Computed values

formula; system; method; remark; Si-H distance at the transition state (a bond that the reaction forms) [Å]; scissile Si–Si bond length in the transition-state geometry [Å]; transition-state imaginary frequency ν‡ (lower limit) [cm⁻¹]
H-Si(111) surface with each top Si atom singly terminated; etch step (*Si)Si(OH)3 + H(g) → *Si• + SiH(OH)3(g) (H• breaking the last Si-Si back bond), computational cell spanning 1.15 nm² in the surface plane; r2SCAN+rVV10; a state is metallic, and so sensitive to the k-mesh; 1.81; 2.38; 444